[HSE06 ΔSCF] amorphous SiO2 with an amorphous Al2O3 overlayer, O atom (bonded to 1 Si at 1.65 Å and 2 Al at 1.79 to 1.80 Å; 1.6 Å into the amorphous Al2O3 from the interface) in a stack (remark: atoms' shifts narrowly missed their lab check; one small model of the interface): O 1s BE shift (reference: mean peak position inside the amorphous Al2O3 film) = 1.32 eV